Calculated properties

BaPt₂P (space group I4₁/amd), Se_P center, 1 in every 8 substituted | DFT (PBEsol) | substitution energy: 0.2 eV
W₄Cr₅ (space group I4/mmm), (100)-oriented surface, 8.9 Å slab | DFT (r2SCAN) | surface energy γ: 3.8 J/m²
Mg2Rh, (110) film, about 11 Å thick, with In for the outermost Mg | DFT (PBEsol) | calculated E_gap: 0.0 eV
wurtzite BeO | r²SCAN-L | calculated maximum bandgap in the neighbourhood of the Fermi energy: 8.080 eV | calculated E_LUMO − E_HOMO: 8.080 eV [observed: band gap 10.6 eV]
Cs3Te2Se2 (space group P-1), (110) surface, 8.8 Å film | DFT (PBEsol) | surface energy γ: 0.1 J/m²
Na2TlPS4 (space group I-42m), (100) surface, 3.5 Å film | HISS+SOC | E_vac − E_VBM: 6.5 eV
GaAl₃PAs₃ (space group P3m1), V_As⁰ center (next to 3 Al and 1 Ga), 32-atom supercell, elemental reference states | DFT (r2SCAN) | formation energy E_f: 4.2 eV
BaAuAl6 (space group P4/mmm), neutral Al vacancy (9-fold site), 32-atom cell, from the pure elements | hybrid DFT (HSE06) (remark: doubtful: it includes the strain energy of another functional's geometry) | formation energy E_f: 1.6 eV
Cr₂Co₅NiS₈ (space group I4̄m2) | DFT (r2SCAN) | electronic density of states near the Fermi level (within about 0.4 eV): 0.906 states/eV per atom | excess enthalpy over a mechanical mixture of P4̄3m CrNi₃S₄ and P4̄3m CrCo₃S₄: 3.595 meV atom⁻¹
Y₂PdAg (space group P4/mmm) | DFT (PBEsol) | C13: 68.47 GPa | C33: 114.7 GPa | C44: 33.85 GPa | Hill-averaged Poisson ratio: 0.336 | longitudinal wave velocity of the polycrystalline aggregate: 4.148 km/s | S-wave velocity of the polycrystalline material: 2.060 km/s
CrIr5 (space group P-62m) | SevenNet-l3i5 (machine-learned potential) | formation enthalpy: -0.2 eV atom⁻¹
CrMo₂C₂ (space group C2/m) | PBEsol+DMFT | largest long-lived d-shell local moment in the paramagnetic state: 1.133 μB | maximum short-time (τ = 0) d-shell moment: 2.175 μB | quasiparticle mass enhancement factor m*/mb: 1.951
ZrAuCu (space group P6̄m2) | DFT (LDA) | electronic density of states near the Fermi level (within about 0.2 eV): 0.613 states/eV per atom | ⟨vF⟩: 4.549 10⁵ m/s
SbFeO2F2 (space group C2/c) | hybrid DFT (HSE06) | calculated maximum bandgap in the neighbourhood of the Fermi energy: 2.405 eV | calculated E_LUMO − E_HOMO: 2.405 eV | largest single-site spin moment (m_max): 4.214 μB
NbV₂Ga₂, (001)-cut slab, ~10 Å slab cut parallel to {110} of the tetragonal parent structure, with Ta occupying the outermost V sites | DFT (PBEsol) | electron work function: 3.8 eV
Cs₂La₂SSe₃ (space group P3m1), As_Se center (site 2 of 3), 16.7% As doping | DFT (r2SCAN) (remark: doubtful) | largest single-site spin moment (m_max): 0.680 μB
MgCd₃Se₄ (space group P3m1), V_Mg⁰ center, 32 atoms per supercell | mBEEF | total magnetic moment per cell: 1.999 μB | largest single-site spin moment (m_max): 0.389 μB
In₂Te₅ (space group C2/m), two-dimensional structure, number of layers: 4 | rVV10 | electron affinity: 4.4 eV
Au₃GeSb (space group P1̄), (010)-oriented surface, 12.4 Å slab | hybrid DFT (HSE06) | electron work function: 4.7 eV
Hf₄CuGaC₂ (space group P6̄m2), Zn_Cu center, 1 in every 4 substituted | DFT (r2SCAN) | substitution energy: -0.4 eV
In₂Ga₄PAs₅ (space group P3m1) | DFT (r2SCAN) | unit-cell edge length a: 4.074 Å | unit-cell parameter c: 20.20 Å
GeSi₅ (space group P2₁/m) | PET-OMat-S (machine-learned potential) | formation enthalpy: 0.0 eV atom⁻¹
Y₂AuZn₃Ga₄ (space group C222), Cd_Ga center (site 1 of 3), 1 in every 12 substituted | SOGGA11 (remark: doubtful: it includes the strain energy of another functional's geometry) | substitution energy: 0.4 eV
Mg₂CdZn₄O₇ (space group Cm), V_Mg⁰ center (site 1 of 2), 28 atoms per supercell | DFT (r2SCAN) (remark: doubtful) | total magnetic moment per cell: 0.000 μB
Ba₄PoI₄ (space group C2/m), (001)-oriented surface, 10.4 Å slab | rev-vdW-DF2 | electron work function: 2.7 eV
Mo₂WNi₃P₃ (space group Amm2) | MACE-MPA-0 (machine-learned potential) | formation enthalpy: -0.5 eV atom⁻¹
BaAuSb (space group P6₃/mmc), V_Sb⁰ center, 24-atom supercell, elemental reference states | AM05 (remark: doubtful: it includes the strain energy of another functional's geometry) | formation energy E_f: 2.6 eV
NbWCr₂ (space group P4/mmm), Mo_W center, 1 in every 8 substituted | HSE03 | electronic density of states near the Fermi level (within about 0.4 eV): 0.559 states/eV per atom
Sr₅Mg₄Zn (space group P4/mmm), (101)-oriented surface, 8.0 Å slab | MACE-MPA-0 (machine-learned potential) | surface energy γ: 0.4 J/m²
GdBi₂O₄Cl (space group P4/mmm), S_O center, 1 in every 16 substituted | DFT (r2SCAN) | total magnetic moment per cell: 28 μB | largest single-site spin moment (m_max): 6.747 μB
Mg₃Y₂Cu (space group R3̄m), Mg_Cu⁰ center, 24-atom supercell, elemental reference states | SOGGA11 | formation energy E_f: 0.0 eV
V₄Mn₃Mo (space group Im3̄m) | DFT (r2SCAN) (remark: doubtful) | formation enthalpy: -0.2 eV atom⁻¹